DFT results

When an O atom (bonded to 1 In and 2 Ga; 2.74 Å from the defect) at interstitial H (charge +1; as a hydroxyl; nearest metals Ga at 2.6 Å, In at 2.6 Å, In at 2.8 Å, In at 3.0 Å and In at 3.3 Å) in amorphous In-Ga-Zn oxide (In:Ga:Zn = 4:1:1) is calculated with LAK on r²SCAN geometries (remark: such values missed their lab check; a learned potential made the glass; the structure isn't a minimum in HSE06; includes a lasting rearrangement of the glass), the ¹⁷O quadrupolar coupling constant C_Q is 6.41 MHz.

We ran LAK on r²SCAN geometries on an O atom (bonded to 2 In and 2 Zn at 1.97 to 2.16 Å) in non-crystalline In–Ga–Zn oxide with [In]:[Ga]:[Zn] = 1:1:2 (non-defective cell, melt-quench realization 7) (remark: such values missed their lab check; a learned potential made the glass; the sign means little, as η is near 1) and found that its ¹⁷O quadrupolar coupling constant C_Q is -2.74 MHz.

We ran HSE06 on r²SCAN geometries on an O atom (bonded to 3 In; 3.04 Å from the defect) at an O vacancy holding one H (charge -1; as H on metal; the missing O was bonded to 2 In, 1 Ga and 1 Zn; nearest metals Ga at 2.1 Å, In at 2.1 Å, Zn at 2.5 Å, In at 2.5 Å and In at 3.6 Å) in non-crystalline In–Ga–Zn oxide with [In]:[Ga]:[Zn] = 3:2:1 (remark: such values missed their lab check; a learned potential made the glass; metals trap two of the electrons, and in HSE06 such forms are almost never as stable as charge +1; includes a lasting rearrangement of the glass) and found that its ¹⁷O quadrupolar coupling constant C_Q is 4.02 MHz.

We ran HSE06 on r²SCAN geometries on an O atom (bonded to 3 In; 2.76 Å from the defect) at two interstitial H from a split H2 (charge 0; as one H on metal and a hydroxyl; the metals nearest to either H are In at 1.8 Å, Ga at 2.6 Å, In at 2.7 Å, In at 2.7 Å and In at 2.8 Å) in amorphous In-Ga mixed oxide with a molar In-to-Ga ratio of 2:1 (remark: such values missed their lab check; a learned potential made the glass) and found that its ¹⁷O quadrupolar coupling constant C_Q is 5.33 MHz.

When an O atom (bonded to 1 In and 3 Zn; 3.57 Å from the defect) at interstitial H (charge +1; as a hydroxyl; nearest metals Zn at 2.3 Å, Ga at 2.6 Å, Ga at 2.7 Å, In at 2.9 Å and Zn at 2.9 Å) in non-crystalline In–Ga–Zn oxide with [In]:[Ga]:[Zn] = 1:1:4 is calculated with LAK on r²SCAN geometries (remark: such values missed their lab check; a learned potential made the glass; the sign means little, as η is near 1), the ¹⁷O quadrupolar coupling constant C_Q is -2.64 MHz.

We ran HSE06 on r²SCAN geometries on an O atom (bonded to 1 In and 2 Ga; 3.70 Å from the defect) at interstitial H (charge -1; as a hydroxyl; nearest metals Ga at 2.3 Å, Ga at 2.4 Å, In at 2.7 Å, In at 2.8 Å and In at 3.0 Å) in non-crystalline In–Ga–Zn oxide with [In]:[Ga]:[Zn] = 2:3:1 (remark: such values missed their lab check; a learned potential made the glass; metals trap two of the electrons, and in HSE06 such forms are almost never as stable as charge +1; includes a lasting rearrangement of the glass) and found that its ¹⁷O quadrupolar coupling constant C_Q is 4.60 MHz.

We ran HSE06 on r²SCAN geometries on an O atom (bonded to 2 In and 2 Ga; 3.14 Å from the defect) at an O vacancy (charge +2; the missing O was bonded to 1 In, 1 Ga and 1 Zn; nearest metals In at 2.1 Å, Ga at 2.1 Å, Zn at 2.4 Å, In at 3.2 Å and Ga at 3.3 Å) in non-crystalline In–Ga–Zn oxide with [In]:[Ga]:[Zn] = 3:1:1 (remark: such values missed their lab check; a learned potential made the glass) and found that its ¹⁷O quadrupolar coupling constant C_Q is -2.09 MHz.

When an O atom (bonded to 2 Ga and 1 Zn; 3.90 Å from the defect) at an O vacancy (charge +2; the missing O was bonded to 3 Ga; nearest metals Ga at 2.0 Å, Ga at 2.5 Å, Ga at 3.1 Å, Ga at 3.5 Å and Ga at 3.5 Å) in amorphous Ga-Zn oxide (Ga:Zn = 2:1) is calculated with LAK on r²SCAN geometries (remark: such values missed their lab check; a learned potential made the glass), the ¹⁷O quadrupolar coupling constant C_Q is 4.77 MHz.

We ran HSE06 on r²SCAN geometries on an O atom (bonded to 4 Zn; 3.36 Å from the defect) at interstitial H (charge +1; as a hydroxyl; nearest metals Zn at 2.3 Å, Zn at 2.4 Å, Zn at 2.5 Å, Zn at 2.6 Å and Zn at 3.1 Å) in amorphous In-Zn mixed oxide with a molar In-to-Zn ratio of 1:5 (remark: such values missed their lab check; a learned potential made the glass; the sign means little, as η is near 1) and found that its ¹⁷O quadrupolar coupling constant C_Q is -2.08 MHz.

We ran HSE06 on r²SCAN geometries on an O atom (bonded to 2 Ga; to 3 Ga without the defect; 3.04 Å from the defect) at interstitial H (charge +1; as a hydroxyl; nearest metals Ga at 2.3 Å, Ga at 2.5 Å, Ga at 2.5 Å, Ga at 2.7 Å and Ga at 3.2 Å) in amorphous In-Ga mixed oxide with a molar In-to-Ga ratio of 1:5 (remark: such values missed their lab check; a learned potential made the glass) and found that its ¹⁷O quadrupolar coupling constant C_Q is -5.90 MHz.

When an O atom (bonded to 1 Ga and 3 Zn at 1.85 to 2.04 Å) in amorphous Ga-Zn mixed oxide with a molar Ga-to-Zn ratio of 1:5 (non-defective cell, melt-quench realization 5) is calculated with r²SCAN with semicore states (remark: such values missed their lab check; a learned potential made the glass), the ¹⁷O quadrupolar coupling constant C_Q is -2.38 MHz.

We ran LAK on r²SCAN geometries on an O atom (bonded to 1 In, 1 Ga and 1 Zn; 2.45 Å from the defect) at an O vacancy holding one H (charge -1; as H on metal; the missing O was bonded to 2 In, 1 Ga and 1 Zn; nearest metals In at 1.8 Å, Zn at 1.9 Å, Ga at 2.3 Å, In at 2.6 Å and Zn at 3.0 Å) in amorphous InGaZnO4 (remark: such values missed their lab check; a learned potential made the glass; it may ionize in a larger cell; metals trap two of the electrons, and in HSE06 such forms are almost never as stable as charge +1) and found that its ¹⁷O quadrupolar coupling constant C_Q is 3.86 MHz.

When an O atom (bonded to 1 In and 3 Zn; 3.62 Å from the defect) at an O vacancy holding one H (charge -1; as H on metal; the missing O was bonded to 4 Zn; nearest metals Zn at 1.8 Å, Zn at 1.8 Å, Zn at 2.0 Å, Zn at 2.1 Å and Zn at 2.9 Å) in amorphous In-Zn mixed oxide with a molar In-to-Zn ratio of 1:2 is calculated with LAK on r²SCAN geometries (remark: such values missed their lab check; a learned potential made the glass; it may ionize in a larger cell; metals trap two of the electrons, and in HSE06 such forms are almost never as stable as charge +1), the ¹⁷O quadrupolar coupling constant C_Q is 2.57 MHz.

We ran LAK on r²SCAN geometries on an O atom (bonded to 2 Ga and 1 Zn; to 3 Ga without the defect; 3.93 Å from the defect) at interstitial H (charge -1; as H on metal; nearest metals Zn at 1.7 Å, Ga at 1.7 Å, Zn at 2.5 Å, Ga at 2.9 Å and Ga at 3.1 Å) in amorphous Ga-Zn mixed oxide with a molar Ga-to-Zn ratio of 5:1 (remark: such values missed their lab check; a learned potential made the glass; usually not the lowest form at this charge; the sign means little, as η is near 1) and found that its ¹⁷O quadrupolar coupling constant C_Q is -3.64 MHz.

We ran r2SCAN on an O atom (bonded to 2 In and 1 Ga; 2.79 Å from the defect) at an O vacancy holding two H (charge 0; as two H on metals; the missing O was bonded to 1 In and 2 Ga; nearest metals Ga at 2.0 Å, Ga at 2.2 Å, In at 2.3 Å, Ga at 2.8 Å and Ga at 3.5 Å) in amorphous In-Ga oxide (In:Ga = 1:2) (remark: such values missed their lab check; a learned potential made the glass) and found that its ¹⁷O quadrupolar coupling constant C_Q is 4.66 MHz and its η (EFG) is 0.89.

We ran LAK on r²SCAN geometries on an O atom (bonded to 1 In, 1 Ga and 2 Zn; 2.86 Å from the defect) at an O vacancy (charge +2; the missing O was bonded to 1 In and 2 Ga; nearest metals In at 2.2 Å, Ga at 2.4 Å, Ga at 2.8 Å, Ga at 2.9 Å and Zn at 3.0 Å) in non-crystalline In–Ga–Zn oxide with [In]:[Ga]:[Zn] = 1:3:2 (remark: such values missed their lab check; a learned potential made the glass) and found that its ¹⁷O quadrupolar coupling constant C_Q is -2.24 MHz.

When an O atom (bonded to 3 In; 3.31 Å from the defect) at interstitial H (charge -1; as a hydroxyl; nearest metals In at 2.5 Å, In at 2.5 Å, In at 2.6 Å, In at 2.8 Å and In at 3.2 Å) in amorphous In-Ga mixed oxide with a molar In-to-Ga ratio of 3:1 is calculated with HSE06 on r²SCAN geometries (remark: such values missed their lab check; a learned potential made the glass; metals trap two of the electrons, and in HSE06 such forms are almost never as stable as charge +1; includes a lasting rearrangement of the glass), the ¹⁷O quadrupolar coupling constant C_Q is 4.93 MHz.

When an O atom (bonded to 4 In; 2.91 Å from the defect) at an O vacancy (charge 0; the missing O was bonded to 3 In; nearest metals In at 1.7 Å, In at 1.8 Å, In at 2.1 Å, In at 3.5 Å and In at 3.8 Å) in amorphous In-Zn mixed oxide with a molar In-to-Zn ratio of 5:1 is calculated with HSE06 on r²SCAN geometries (remark: such values missed their lab check; a learned potential made the glass; it may ionize in a larger cell), the ¹⁷O quadrupolar coupling constant C_Q is 4.85 MHz.

When an O atom (bonded to 2 In and 1 Ga at 1.79 to 2.12 Å) in amorphous In-Ga mixed oxide with a molar In-to-Ga ratio of 1:1 (non-defective cell, melt-quench realization 5) is calculated with LAK on r²SCAN geometries (remark: such values missed their lab check; a learned potential made the glass), the ¹⁷O quadrupolar coupling constant C_Q is 5.19 MHz.

We ran r2SCAN on an O atom (bonded to 2 Ga and 1 Zn; 2.89 Å from the defect) at interstitial H (charge -1; as a hydroxyl; nearest metals Zn at 2.5 Å, Zn at 2.6 Å, Zn at 3.0 Å, Ga at 3.0 Å and Zn at 3.2 Å) in amorphous Ga-Zn mixed oxide with a molar Ga-to-Zn ratio of 1:1 (remark: such values missed their lab check; a learned potential made the glass; metals trap two of the electrons) and found that its ¹⁷O quadrupolar coupling constant C_Q is 4.63 MHz and its η (EFG) is 0.68.

When an O atom (bonded to 4 In; 2.94 Å from the defect) at an O vacancy (charge +2; the missing O was bonded to 2 In and 2 Zn; nearest metals Zn at 2.1 Å, In at 2.2 Å, In at 2.6 Å, Zn at 2.8 Å and Zn at 3.1 Å) in non-crystalline In–Ga–Zn oxide with [In]:[Ga]:[Zn] = 5:1:6 is calculated with LAK on r²SCAN geometries (remark: such values missed their lab check; a learned potential made the glass), the ¹⁷O quadrupolar coupling constant C_Q is 4.30 MHz.

When an O atom (bonded to 3 Ga; 3.12 Å from the defect) (the lower in coupling of 2 such) at an O vacancy (charge +2; the missing O was bonded to 3 Ga; nearest metals Ga at 1.7 Å, Ga at 2.0 Å, Ga at 2.8 Å, Ga at 3.3 Å and Ga at 3.3 Å) in amorphous Ga2O3 is calculated with LAK on r²SCAN geometries (remark: such values missed their lab check; a learned potential made the glass; includes a lasting rearrangement of the glass), the ¹⁷O quadrupolar coupling constant C_Q is 3.66 MHz.

We ran r²SCAN with semicore states on an O atom (bonded to 3 In and 1 Zn at 2.05 to 2.40 Å) in non-crystalline In–Ga–Zn oxide with [In]:[Ga]:[Zn] = 5:1:3 (non-defective cell, melt-quench realization 5) (remark: such values missed their lab check; a learned potential made the glass; the sign means little, as η is near 1) and found that its ¹⁷O quadrupolar coupling constant C_Q is 1.87 MHz.

We ran LAK on r²SCAN geometries on an O atom (bonded to 2 In and 2 Zn; to 1 In and 3 Zn without the defect; 2.99 Å from the defect) at an O vacancy holding two H (charge +2; as one H on metal and a hydroxyl; the missing O was bonded to 4 Zn; nearest metals Zn at 1.9 Å, Zn at 1.9 Å, Zn at 2.1 Å, Zn at 3.2 Å and Zn at 3.4 Å) in amorphous In-Zn mixed oxide with a molar In-to-Zn ratio of 1:3 (remark: such values missed their lab check; a learned potential made the glass; the sign means little, as η is near 1) and found that its ¹⁷O quadrupolar coupling constant C_Q is -1.18 MHz.